First-principles data

formula & symmetry & functional & remark & formation enthalpy [eV atom⁻¹] \\
\hline
In$_{2}$SnSrZn & I4mm, tetragonal & LDA & - & -0.4 \\
HgS$_{6}$SeZn$_{6}$ & R3m, rhombohedral & LDA & doubtful: it includes the strain energy of another functional's geometry & -0.7 \\
Cu$_{2}$HgSe$_{2}$SiTe$_{2}$ & Fmm2, orthorhombic & PET-OMAD-S (machine-learned potential) & - & -0.2 \\
N$_{2}$SiTi$_{3}$ & P6$_{3}$/mmc, hexagonal & rev-vdW-DF2 & doubtful: it includes the strain energy of another functional's geometry & -1.5 \\
La$_{3}$RuZn$_{2}$ & P4/mmm, tetragonal & rev-vdW-DF2 & - & -0.2 \\
Cd$_{3}$PbSe$_{2}$Te$_{2}$ & Cm, monoclinic & LDA & - & -0.4 \\
AlAsGaN & Pmc2$_{1}$, orthorhombic & PET-OMAD-S (machine-learned potential) & - & -0.5 \\
W2TaSi2C5 & P3m1 & HSE06 & - & 0.3 \\